Calculated properties

| crystal | space group | theory | result |
|---|---|---|---|
| Au1 Ba4 Pt1 | C2/c | r2SCAN+rVV10 | mean Bader basin volume V_Bader of Ba 46.0 Å^3; mean Bader basin volume V_Bader of Pt 43.9 Å^3; mean Bader basin volume V_Bader of Au 46.8 Å^3 |
| Na3 Pt2 Sr7 | Cmmm | r²SCAN | mean Bader basin volume V_Bader of Na 23.9 Å^3; mean Bader basin volume V_Bader of Sr 43.8 Å^3; mean Bader basin volume V_Bader of Pt 77.2 Å^3 |
| H2 P1 S1 U2 | P-3m1 | r²SCAN | mean Bader basin volume V_Bader of U 19.0 Å^3; mean Bader basin volume V_Bader of P 22.9 Å^3; mean Bader basin volume V_Bader of H 6.1 Å^3; mean Bader basin volume V_Bader of S 22.2 Å^3 |
| Ca1 Ga1 In1 | C2/m | r²SCAN | mean Bader basin volume V_Bader of Ca 15.3 Å^3; mean Bader basin volume V_Bader of In 30.1 Å^3; mean Bader basin volume V_Bader of Ga 26.9 Å^3 |
| Ba3LaRh2O9 | P-3m1 | r²SCAN | mean Bader basin volume V_Bader of Ba 22.6 Å^3; mean Bader basin volume V_Bader of La 16.8 Å^3; mean Bader basin volume V_Bader of Rh 10.4 Å^3; mean Bader basin volume V_Bader of O 12.7 Å^3 |
| F6 Pa1 Pb1 | Fm-3m | r²SCAN | mean Bader basin volume V_Bader of Pb 22.9 Å^3; mean Bader basin volume V_Bader of Pa 18.4 Å^3; mean Bader basin volume V_Bader of F 18.4 Å^3 |
| Ca3Ge3Mo2O12 | Ia-3d | r2SCAN+U | mean Bader basin volume V_Bader of Ca 11.5 Å^3; mean Bader basin volume V_Bader of Ge 7.9 Å^3; mean Bader basin volume V_Bader of Mo 12.4 Å^3; mean Bader basin volume V_Bader of O 13.7 Å^3 |
| SrAg2Zn2 | P4/nmm | r²SCAN | mean Bader basin volume V_Bader of Sr 20.0 Å^3; mean Bader basin volume V_Bader of Ag 25.3 Å^3; mean Bader basin volume V_Bader of Zn 19.0 Å^3 |
| CaVMoO6 | Cc | r2SCAN+U | mean Bader basin volume V_Bader of Ca 12.2 Å^3; mean Bader basin volume V_Bader of V 7.0 Å^3; mean Bader basin volume V_Bader of Mo 8.6 Å^3; mean Bader basin volume V_Bader of O 14.1 Å^3 |
| Al3 Cu12 Zn1 | P4/mmm | r²SCAN | mean Bader basin volume V_Bader of Cu 13.3 Å^3; mean Bader basin volume V_Bader of Zn 11.7 Å^3; mean Bader basin volume V_Bader of Al 7.2 Å^3 |
| Ba6 Br2 S3 Se1 | C2/m | r2SCAN+rVV10 | mean Bader basin volume V_Bader of Ba 29.0 Å^3; mean Bader basin volume V_Bader of Se 42.9 Å^3; mean Bader basin volume V_Bader of S 36.6 Å^3; mean Bader basin volume V_Bader of Br 39.2 Å^3 |
| Ni2 Sc2 Zn3 | C2/m | r²SCAN | mean Bader basin volume V_Bader of Sc 11.5 Å^3; mean Bader basin volume V_Bader of Ni 17.5 Å^3; mean Bader basin volume V_Bader of Zn 16.5 Å^3 |
| Fe1 Sc2 Zn3 | R-3m | r²SCAN | mean Bader basin volume V_Bader of Sc 12.2 Å^3; mean Bader basin volume V_Bader of Fe 18.3 Å^3; mean Bader basin volume V_Bader of Zn 18.2 Å^3 |
| Fe8 Ga1 Mg1 Ti2 | R3m | r²SCAN | mean Bader basin volume V_Bader of Mg 5.4 Å^3; mean Bader basin volume V_Bader of Ti 11.0 Å^3; mean Bader basin volume V_Bader of Fe 14.3 Å^3; mean Bader basin volume V_Bader of Ga 15.1 Å^3 |
| Ca3 Pd2 Sn4 | C2/m | r²SCAN | mean Bader basin volume V_Bader of Ca 15.1 Å^3; mean Bader basin volume V_Bader of Pd 25.9 Å^3; mean Bader basin volume V_Bader of Sn 32.6 Å^3 |
| C₄H₁₆In₂N₂Sb₂Se₇ | C2/c | r2SCAN+rVV10 | mean Bader basin volume V_Bader of N 10.4 Å^3; mean Bader basin volume V_Bader of H 5.6 Å^3; mean Bader basin volume V_Bader of In 20.6 Å^3; mean Bader basin volume V_Bader of Sb 27.5 Å^3; mean Bader basin volume V_Bader of C 9.8 Å^3; mean Bader basin volume V_Bader of Se 37.6 Å^3 |
| Sn5Sb | P6/mmm | r²SCAN | mean Bader basin volume V_Bader of Sn 27.4 Å^3; mean Bader basin volume V_Bader of Sb 30.5 Å^3 |
| Ag3Zn3Al2 | C2/m | r²SCAN | mean Bader basin volume V_Bader of Ag 19.7 Å^3; mean Bader basin volume V_Bader of Zn 15.1 Å^3; mean Bader basin volume V_Bader of Al 11.6 Å^3 |
| Cl6 Ga4 H1 | Pmn2₁ | r2SCAN+rVV10 | mean Bader basin volume V_Bader of Ga 18.4 Å^3; mean Bader basin volume V_Bader of H 8.6 Å^3; mean Bader basin volume V_Bader of Cl 29.5 Å^3 |
| Ge1 N2 O1 Si1 | Cm | r²SCAN | mean Bader basin volume V_Bader of Ge 8.1 Å^3; mean Bader basin volume V_Bader of Si 3.1 Å^3; mean Bader basin volume V_Bader of O 18.0 Å^3; mean Bader basin volume V_Bader of N 16.9 Å^3 |
| Ag1 As3 Ca2 Pd4 | P-4m2 | r²SCAN | mean Bader basin volume V_Bader of Ca 14.1 Å^3; mean Bader basin volume V_Bader of Pd 20.4 Å^3; mean Bader basin volume V_Bader of Ag 19.0 Å^3; mean Bader basin volume V_Bader of As 21.0 Å^3 |
| Ca2 Cu4 Mg1 Si3 | P-4m2 | r²SCAN | mean Bader basin volume V_Bader of Ca 13.4 Å^3; mean Bader basin volume V_Bader of Mg 6.4 Å^3; mean Bader basin volume V_Bader of Cu 18.1 Å^3; mean Bader basin volume V_Bader of Si 20.9 Å^3 |
| VCrPt2 | Cmmm | r²SCAN | mean Bader basin volume V_Bader of V 9.9 Å^3; mean Bader basin volume V_Bader of Cr 10.2 Å^3; mean Bader basin volume V_Bader of Pt 18.6 Å^3 |
| In1 Ni2 Zn1 | Fm-3m | r²SCAN | mean Bader basin volume V_Bader of Ni 13.0 Å^3; mean Bader basin volume V_Bader of Zn 12.2 Å^3; mean Bader basin volume V_Bader of In 15.3 Å^3 |